Computed values

Q: What does DFT-PBEsol give for tetragonal Ag$_3$CuAl$_3$ (space group I4mm, tetragonal)?
A: The DOS near E$_F$ (about ±0.2 eV) is 0.274 states/eV per atom.